We ran DFT-r2SCAN on intermetallic ZrZnAl2 in P4/mmm and found that its modulus of elasticity in shear is 86 GPa and its E is 205 GPa.
We ran r2SCAN+rVV10 on the lithium bismuth oxide Li3BiO3 in R-3 and found that its modulus of elasticity in shear is 26 GPa and its E is 60 GPa.
When Zr8O3N6 in R-3m is calculated with DFT-r2SCAN, the modulus of elasticity in shear is 97 GPa and the E is 235 GPa.
When Al6GeTcSi16O48 in P1 is calculated with r2SCAN+rVV10, the modulus of elasticity in shear is 39 GPa and the E is 95 GPa.
We ran DFT-r2SCAN on intermetallic Ca2ZnGa in Fm-3m and found that its modulus of elasticity in shear is 27 GPa and its E is 66 GPa.
We ran DFT-r2SCAN on the calcium indium oxide Ca5In2O6 in R-3m and found that its modulus of elasticity in shear is 36 GPa and its E is 90 GPa.
We ran DFT-r2SCAN on the niobium carbide Nb7C6 in R-3 and found that its modulus of elasticity in shear is 169 GPa and its E is 414 GPa.
When the lutetium indium oxide LuIn3O6 in R32 is calculated with DFT-r2SCAN, the modulus of elasticity in shear is 69 GPa and the E is 182 GPa.